Simulation summary

formula; system; theory; remark; result
interface of CdxMg1−xS (x = 0.125) with Zn0.6875Mg0.3125S0.1875Se0.8125, strained to GaAs (001); -; HSE06+SOC; -; "electron barrier from the first layer into the second -0.223 eV; hole barrier from the first layer into the second -1.108 eV; calculated first layer's gap 4.050 eV; calculated second layer's gap 2.719 eV"
ErSi deposited on Si(001), with segregated Ga; -; r2SCAN; -; interface energy 0.96 J/m²
C49-TiSi2 deposited on Si(111), with segregated Pt; -; r2SCAN; -; interface energy 0.82 J/m²
interface of In0.3125Al0.375Ga0.3125As with In0.0625Ga0.9375As0.8125P0.1875, strained to GaAs (001); -; HSE06+SOC; -; "electron barrier from the first layer into the second -0.025 eV; hole barrier from the first layer into the second -0.029 eV; calculated first layer's gap 1.446 eV; calculated second layer's gap 1.393 eV"
Se substituting for Si at the TiSi(111)/Si(001) interface; 2D concentration of 1.12×10¹⁴ atoms per cm²; r2SCAN; "an idealized interface; this method failed its lab check"; energy relative to the main interface site (in place of Si, in the interior of TiSi) 1.97 eV
amorphous Al2O3–crystalline TaWC2 interface, with 7 O/nm² at the interface; -; r2SCAN; a learned potential made the glass; work function of the parted electrode 5.281 eV
F-43m InAs(110) on I-42d ZnSnAs2(110); -; HSE06; not checked against measurements; "valence offset (film less substrate) -0.05 eV; conduction offset (film less substrate) -0.42 eV"
FeAl6(100) [Cmcm]/AgInS2(101) [I-42d]; -; r2SCAN+rVV10; -; "shortest distance across 2.30 Å; interface dipole -0.87 eV"
film of OsSb2(101) [Pnnm] on Ag2GeS3(100) [Cmc2_1]; -; r2SCAN+rVV10 with HSE06 band edges; -; "valence offset (film less substrate) 1.05 eV; conduction offset (film less substrate) 0.31 eV"
NbSi2(0001) [P6_222]/KNdS2(0001) [R-3m]; -; r2SCAN+rVV10; this method failed a lab check: work of separation; work of separation 0.28 J/m²
amorphous Al0.8Ge0.2O1.6 on top of Ge; -; dielectric-dependent PBE0; "a learned potential made the glass; this method failed its lab check"; calculated insulator gap 6.796 eV
amorphous HfO2–Cd3Si interface; -; r2SCAN; a learned potential made the glass; "work function of the parted electrode 4.135 eV; unrelaxed work of separation 0.891 J/m²"
PtAl(100) [P2_13]/HoHg(100) [Pm-3m]; -; r2SCAN+rVV10; -; "work of separation 3.13 J/m²; shortest distance across 2.66 Å; contact potential 1.18 eV"
HfZrO4(10-2) [P2_1]/TiAl(101) [P4/mmm]; -; r2SCAN+rVV10; this method missed its lab check; "static permittivity of the film's bulk crystal along the normal 20.7; electronic permittivity of the film's bulk crystal along the normal 4.86"
amorphous AlO0.33N0.78 on top of InGaP2; -; dielectric-dependent PBE0; "a learned potential made the glass; this method failed its lab check"; calculated insulator gap 4.363 eV
Rh deposited on InAlP2(110); -; r2SCAN with HSE06 band edges; "this method failed a lab check: a barrier's change between two contacts on one III–V crystal; this method failed a lab check: a barrier's change between two nitrides or other such compounds on Si or Ge"; "electron barrier 1.11 eV; hole barrier 1.12 eV"
amorphous Al2O3–Sr3Co interface; -; r2SCAN; "a learned potential made the glass; this method failed a lab check: effective work function on HfO₂"; effective work function 3.222 eV
interface of GaAs with In0.5Al0.125Ga0.375P, strained to GaAs (001); -; HSE06+SOC; -; "electron barrier from the first layer into the second 0.242 eV; hole barrier from the first layer into the second 0.532 eV; calculated first layer's gap 1.304 eV; calculated second layer's gap 2.077 eV"
amorphous Ba0.8Ga0.2O0.94N0.1 on top of 4H-SiC; -; r2SCAN with hybrid band edges; a learned potential made the glass; hole barrier 0.433 eV
amorphous La0.8Si0.2O1.6 on top of monolayer WS2; -; dielectric-dependent PBE0; "a learned potential made the glass; this method failed its lab check"; calculated insulator gap 5.833 eV
Co2MnGa(110) [Fm-3m]/ScRh3(110) [Pm-3m]; -; r2SCAN+rVV10; -; "work of separation 4.41 J/m²; shortest distance across 2.50 Å; contact potential 0.42 eV"
RuB2 on SiGe(001); -; r2SCAN with HSE06 band edges; this method failed its lab check; "electron barrier 0.66 eV; hole barrier 0.38 eV"
ZrVSi deposited on GaN(0001); -; r2SCAN with HSE06 band edges; this method failed its lab check; "electron barrier 0.35 eV; hole barrier 2.81 eV"
ZrH deposited on AlP(001); -; r2SCAN; -; interface energy -0.38 J/m²
Zr3Ir deposited on InAlP2(110); -; r2SCAN with HSE06 band edges; this method failed its lab check; "electron barrier 0.87 eV; hole barrier 1.37 eV"
ScAl3N4(010) [Cm] [wurtzite (11-20)]/NaMgF3(010) [Pnma]; -; r2SCAN+rVV10; -; "work of separation 1.89 J/m²; shortest distance across 1.89 Å; interface dipole 0.49 eV"
Y2Si2O7(110)–Rh(111) interface; -; r2SCAN+rVV10; -; spacing 2.16 Å
interface of AlAs1−xSbx (x = 0.125) with AlxGa1−xAs (x = 0.9375), strained to GaAs (001); -; HSE06+SOC; -; "electron barrier from the first layer into the second 0.084 eV; hole barrier from the first layer into the second 0.260 eV; calculated first layer's gap 1.624 eV; calculated second layer's gap 1.968 eV"
interface of β-(AlxGa1−x)2O3 (x = 0.125) with β-Ga2O3, strained to β-Al0.5Ga1.5O3 (010); -; a dielectric-dependent hybrid+SOC; -; "electron barrier from the first layer into the second -0.242 eV; calculated first layer's gap 5.378 eV; calculated second layer's gap 5.159 eV"
Cr3Ge deposited on Ge(001); -; r2SCAN with HSE06 band edges; -; "electron barrier 0.52 eV; hole barrier 0.13 eV"
Si-site B at the interface of TiSi2(111) (C54 structure) with silicon (001); 2D concentration of 0.56×10¹⁴ atoms per cm²; r2SCAN; "another sort of site lies lower; the reference site may not be converged; an idealized interface; this method failed its lab check"; "segregation energy (from the interior of Si) -1.06 eV; segregation energy (from the interior of C54-TiSi2) -1.88 eV"
Pd2Si deposited on AlSb(110); -; r2SCAN with HSE06 band edges; "this method failed a lab check: a barrier's change between two contacts on one III–V crystal; this method failed a lab check: a barrier's change between two nitrides or other such compounds on Si or Ge"; "electron barrier 1.01 eV; hole barrier 0.57 eV"